Br substituting for one Si atom at a depth of 4.4 Å in Co/Si-terminated CoSi(100); RPBE on rescaled rev-vdW-DF2 geometries (remark: the same calculation in rev-vdW-DF2 missed its lab check on pure metals; the clean slab may be magnetic); energy to replace one silicon atom with bromine, referred to gaseous HBr less half a molecule of H2 and to solid silicon 5.71 eV
the aqueous cleavage of the Si-O bond of Si(OH)F2-OSiH3 (a cluster model of SiO2) by F⁻, 2 further explicit waters, etchant at 1 mol/L, associative path; r2SCAN-D4/SMD//B3LYP-D4 (remark: this method missed its lab check; the change with temperature is unreliable); log10 of the pseudo-first-order Eyring rate constant per bond in s⁻¹ at 80 °C and 1 mol/L etchant 3.4
gas-phase ligand exchange ZnCl2 + Zn(C2H5)2 → Zn(C2H5)Cl + Zn(C2H5)Cl; ωB97M-V//ωB97X-D3(BJ) (remark: not checked against measurements); enthalpy change of the reaction at 298 K -36.8 kJ/mol; Gibbs free energy change for the reaction at 100 °C and 1 bar -41.9 kJ/mol; Gibbs free energy change for the reaction at 200 °C and 1 bar -43.5 kJ/mol; Gibbs free energy change for the reaction at 300 °C and 1 bar -45.1 kJ/mol; Gibbs free energy change for the reaction at 400 °C and 1 bar -46.6 kJ/mol
gas-phase dissociative electron attachment e⁻ + HfMeCl2 → HfMeCl⁻ + Cl; PBE0-D3(BJ)//ωB97X-D3(BJ) (remark: not checked against measurements); thermodynamic threshold energy at 0 K 4.52 eV
HCOOH* → HCOO* + H* on Ni(111); rev-vdW-DF2; oxygen-hydrogen distance in the activated complex (bond being broken) 1.48 Å; ν‡ (magnitude of the imaginary frequency, fixed slab) 846 cm^-1; net QTAIM charge on the adsorbate in the transition state -0.45 e; zero-point energy contribution to the forward activation barrier -0.19 eV
Mo(N(CH3)2)3(NH2) adsorbed on Mo/N-terminated β-Mo2N(001); optB88-vdW//rev-vdW-DF2 (remark: the same calculation in rev-vdW-DF2 missed its lab check); ΔEf [Mo(s), CH4(g), NH3(g), H2(g) reference] 1.78 eV
surface reaction MoO2Cl2* + H* → MoO2Cl* + HCl* on the Si-terminated Mo3Si(110) surface; rev-vdW-DF2; molybdenum-chlorine distance in the activated complex (bond being broken) 3.50 Å; transition-state Cl–H distance for the bond being formed 1.50 Å; ν‡ (magnitude of the imaginary frequency, fixed slab) 309 cm^-1; net QTAIM charge on the adsorbate in the transition state -1.97 e; zero-point energy contribution to the forward activation barrier -0.11 eV
bare ruthenium (0001) substrate, band of the C-H stretch of CH3 bonded to N (the 4th highest in wavenumber of 5 such; 2 modes per cell) at the reacting site after the step Hf(NMe2)4 → Hf(NMe2)3* + NMe2*, cell covering 1.0 square nanometres; rev-vdW-DF2 (remark: such values missed their lab check in r2SCAN+rVV10; the product may have lower forms); intensity-weighted average harmonic wavenumber 2756 cm^-1
SiH3Cl on fluorinated α-Al2O3(0001) with 15.3 bridging F/nm², not dissociated, surface concentration 0.73E14 cm-2; r2SCAN+rVV10; E_def(surface) 0.00 eV; molecular deformation energy on adsorption 0.00 eV; interaction energy between the distorted adsorbate and distorted surface -0.23 eV; Ec^nl contribution to E_ads -0.16 eV; change in zero-point energy upon adsorption 0.02 eV; highest harmonic wavenumber of the adsorbate 2263 cm^-1
the reaction NO* → N* + O* on Si-terminated tetragonal WSi2(112); rev-vdW-DF2 (remark: the surface itself rearranges); nitrogen-oxygen distance in the activated complex (bond being broken) 1.80 Å; ν‡ (magnitude of the imaginary frequency, fixed slab) 387 cm^-1; net QTAIM charge on the adsorbate in the transition state -2.57 e; zero-point energy contribution to the forward activation barrier -0.04 eV
SiH2I adsorbed on Ni/Si-terminated NiSi(111) precovered with 2.6 Si per nm², 1.16 nm² cell; rev-vdW-DF2 (remark: this method missed its lab check on clean surfaces); formation energy (gas-phase references: SiH4, HI, H2) -1.49 eV; adsorption energy relative to that on the clean surface (positive = destabilized) 0.34 eV
two-atom system of uncharged Na and Xe in free space, lowest potential curve found, separated-atom asymptote set to zero; scalar-relativistic PBE0 (remark: not checked against measurements); interaction energy ΔE_int at 2 Å 4.135 eV; interaction energy ΔE_int at 2.2 Å 2.179 eV; interaction energy ΔE_int at 2.4 Å 1.165 eV; interaction energy ΔE_int at 2.6 Å 0.642 eV; interaction energy ΔE_int at 2.8 Å 0.367 eV; interaction energy ΔE_int at 3 Å 0.218 eV
wurtzite ZnO with 50% Mg on the cation sublattice, (0001) film, εxx = εyy = -3%, single SQS cell (Zn24Mg24O48); LDA (remark: not checked against measurements); unit-cell edge length a 3.119 Å; lattice constant c 5.254 Å
a free-standing (110) film of 10 cation layers cut from rock salt (Fm-3m) MgO, 2×2 cell, with 2 HF taken up on each face per 50 Å² cell; r2SCAN+rVV10 (remark: not checked against measurements); average bond length of 2-fold coordinated surface F 1.91 Å; average Bader charge on surface F atoms bonded to 2 cations -0.87 e; average bond length of 4-fold coordinated surface O 1.96 Å; average Bader charge on surface O atoms bonded to 4 cations -1.62 e; ⟨dM–OH⟩ for surface μ_4-OH 2.17 Å; average net charge from Bader analysis of surface OH attached to 4 metal centers -0.86 e
GaAl7N8 (Cm), P on Al's site, an ordered alloy, on the 4b site with 4 N neighbours at a mean 1.89 Å; HSE06; most positive stable charge state 2 e; lowest thermodynamically stable charge state -2 e
α-cristobalite SiO2(101) with 4.9 single silanols per nm², etch step (*CH2)(*O)2SiF + H2O(g) → (*CH2)(*O)SiF(OH) + *OH (H2O breaking the Si-O back bond; CH2 in place of one of the site's O neighbours), 1.63 nm² cell; transition-state theory on r2SCAN+rVV10 (remark: this method missed its lab check on barriers; a higher saddle may lie on the way); log10 of the reaction rate per free site in s⁻¹ from the gas phase at 1 Torr and 25 °C -16.4; log10 of the reaction rate per free site in s⁻¹ from the gas phase at 1 Torr and 250 °C -8.7; log10 of the reaction rate per free site in s⁻¹ from the gas phase at 1 Torr and 600 °C -4.5; log₁₀ of the surface reaction rate constant k (s⁻¹) from the adsorbed state at 25 °C -16.3; log₁₀ of the surface reaction rate constant k (s⁻¹) from the adsorbed state at 250 °C -4.4; log₁₀ of the surface reaction rate constant k (s⁻¹) from the adsorbed state at 600 °C 1.8